At the r2SCAN+rVV10 level, a neutral O vacancy (3-fold site) in BaFeS2O8 (space group P-3) (36-atom cell) shows a net spin magnetization integrated over the cell of 12 Bohr magnetons and a maximum local spin moment of 3.530 Bohr magnetons. According to DFT (PBEsol), a substitutional aluminum impurity at the manganese site (Al_Mn) (8-fold site) in La3Mn2Sb3O14 (space group R-3m, no. 166) (substitution level 1/4) (remark: doubtful: the moment doesn't fit the electron count, so bands are partly filled on this k-mesh) has a net spin magnetization integrated over the cell of 14.32 Bohr magnetons and a maximum local spin moment of 4.222 Bohr magnetons. According to DFT (r2SCAN), F substituting for O (next to 1 Fe and 1 Ti) in SrBiFeTiO6 (space group R3) (1 in 24) (remark: not the ground state) has a net spin magnetization integrated over the cell of 19 Bohr magnetons and a maximum local spin moment of 3.979 Bohr magnetons. According to r2SCAN+D3(BJ), a substitutional antimony impurity at the niobium site (Sb_Nb) (site 2 of 2) in SnNb2MoS8 (space group P3m1, no. 156) (substitution level 1/6) (remark: doubtful) has a net spin magnetization integrated over the cell of 2.694 Bohr magnetons. At the DFT (r2SCAN) level, Br substituting for S in zinc-blende BeS (space group F-43m) (3.7% Br) (remark: doubtful) shows a net spin magnetization integrated over the cell of 0.094 Bohr magnetons and a maximum local spin moment of 0.002 Bohr magnetons. According to optB88-vdW, a substitutional tungsten impurity at the aluminum site (W_Al) in B3 aluminum monophosphide (substitution level 1/27) (remark: doubtful: the moment doesn't fit the electron count, so bands are partly filled on this k-mesh) has a net spin magnetization integrated over the cell of 1.749 Bohr magnetons and a maximum local spin moment of 0.931 Bohr magnetons. According to LDA+SOC, a neutral missing tungsten atom (Va_W) (site 3 of 3) in VW3Se8 (space group Pmm2, no. 25) (24-site supercell) (remark: doubtful) has a net spin magnetization integrated over the cell of 0.059 Bohr magnetons. At the TASK level, a substitutional cobalt impurity at the aluminum site (Co_Al) in 3C-aluminium nitride (substitution level 1/27) shows a net spin magnetization integrated over the cell of 4.002 Bohr magnetons and a maximum local spin moment of 2.883 Bohr magnetons.